Computed values

Task: estimate the r²SCAN+SOC result for positive charge carriers (holes) in InSnSe3 (#2) (remark: The undoped crystal's own electrons and holes change the coefficient by 10 μV/K or more up to 10²¹ per cm³ at 300 K, up to 10²¹ at 600 K and up to 10²¹ at 900 K, and the second set's often at heavier doping and lower temperature too. Those values, of which some even have their sign reversed, hang on the overlap, and on giving electrons and holes the same relaxation time. r2SCAN can close a real gap. HSE06 gives these bands no gap).
Answer: S at carrier concentration 1e+18 cm⁻³ and T = 600 K 1 uV/K, S at carrier concentration 1e+19 cm⁻³ and T = 600 K 1 uV/K, S at carrier concentration 1e+20 cm⁻³ and T = 600 K 1 uV/K and S at carrier concentration 1e+21 cm⁻³ and T = 600 K -2 uV/K

Q: What does r²SCAN+SOC give for positive charge carriers (holes) in L-antimony(III) oxide fluoride?
A: The S at carrier concentration 1e+18 cm⁻³ and T = 600 K is 626 uV/K, the S at carrier concentration 1e+19 cm⁻³ and T = 600 K is 428 uV/K, the S at carrier concentration 1e+20 cm⁻³ and T = 600 K is 234 uV/K and the S at carrier concentration 1e+21 cm⁻³ and T = 600 K is 77 uV/K.

Task: estimate the r²SCAN+SOC result for electron carriers in zircon-type yttrium orthoarsenate (#141).
Answer: S at carrier concentration 1e+18 cm⁻³ and T = 600 K -492 uV/K, S at carrier concentration 1e+19 cm⁻³ and T = 600 K -296 uV/K and S at carrier concentration 1e+20 cm⁻³ and T = 600 K -123 uV/K

Q: What does HSE06+SOC give for positive charge carriers (holes) in Ga(NH3)F3 (#39) (remark: The holes are so heavy that they may hop rather than move in bands, which the calculation assumes)?
A: The S at carrier concentration 1e+18 cm⁻³ and T = 600 K is 871 uV/K, the S at carrier concentration 1e+19 cm⁻³ and T = 600 K is 672 uV/K, the S at carrier concentration 1e+20 cm⁻³ and T = 600 K is 474 uV/K and the S at carrier concentration 1e+21 cm⁻³ and T = 600 K is 275 uV/K.

Q: What does HSE06+SOC give for positive charge carriers (holes) in AgCuAl2Te4 (#82)?
A: The S at carrier concentration 1e+18 cm⁻³ and T = 600 K is 571 uV/K, the S at carrier concentration 1e+19 cm⁻³ and T = 600 K is 374 uV/K, the S at carrier concentration 1e+20 cm⁻³ and T = 600 K is 193 uV/K and the S at carrier concentration 1e+21 cm⁻³ and T = 600 K is 72 uV/K.

Q: What does r²SCAN+SOC give for positive charge carriers (holes) in K2SiP2 (#72)?
A: The S at carrier concentration 1e+18 cm⁻³ and T = 600 K is 670 uV/K, the S at carrier concentration 1e+19 cm⁻³ and T = 600 K is 473 uV/K, the S at carrier concentration 1e+20 cm⁻³ and T = 600 K is 278 uV/K and the S at carrier concentration 1e+21 cm⁻³ and T = 600 K is 99 uV/K.

Task: estimate the HSE06+SOC result for positive charge carriers (holes) in AgBiMo2O8 (#119).
Answer: S at carrier concentration 1e+18 cm⁻³ and T = 600 K 739 uV/K, S at carrier concentration 1e+19 cm⁻³ and T = 600 K 540 uV/K, S at carrier concentration 1e+20 cm⁻³ and T = 600 K 342 uV/K and S at carrier concentration 1e+21 cm⁻³ and T = 600 K 146 uV/K

Q: What does HSE06+SOC give for positive charge carriers (holes) in caesium cadmium nitrite (#146)?
A: The S at carrier concentration 1e+18 cm⁻³ and T = 600 K is 766 uV/K, the S at carrier concentration 1e+19 cm⁻³ and T = 600 K is 568 uV/K, the S at carrier concentration 1e+20 cm⁻³ and T = 600 K is 370 uV/K and the S at carrier concentration 1e+21 cm⁻³ and T = 600 K is 171 uV/K.